Computed values

compound; symmetry; functional; atomic volume [Å^3/atom]
Mn2Ni2H; No. 64; r2SCAN; 10.3